uncovered Ru(0001) compared with a SiOCH surrogate, methylated amorphous SiO₂ carrying 2.8 Si-bound CH₃ and 1.4 OH per nm², initial uptake of bis(cyclopentadienyl)ruthenium after the inhibitor butylphosphonic acid (100 Pa; a full layer wherever it stays), precursor partial pressure 10 Pa / transition-state theory on rev-vdW-DF2//r2SCAN+rVV10 (no better than guessing on published processes) (remark: this method missed its lab check on sticking probabilities; first steps on ideal surfaces, not a film's selectivity; one patch of a glass that a learned potential made; the slab may have a lower form; this approach missed its lab check on selectivity; uptake on Ru(0001) is rough) / log10 of the ratio of the uptake rate on Ru(0001) to that on SiOCH at 150 °C -35.9 / log10 of the ratio of the uptake rate on Ru(0001) to that on SiOCH at 250 °C -29.1